Calculated properties

crystal; system; theory; net atomic charge of cobalt from intrinsic atomic orbitals [e]; average IAO charge per SO4 ligand [e]; ⟨q_IAO⟩ of the H₂O ligands [e]; net atomic charge of the most positive H from IAO population analysis [e]
[Co(SO4)2(H2O)4]⁻(aq); "octahedral, singlet, ligand bound by 2 sulfuryl O; ligand, in any protonation state: sulfate"; ωB97M-V/SMD//B3LYP-D4 with no outer waters; 1.48; -1.50; 0.13; 0.441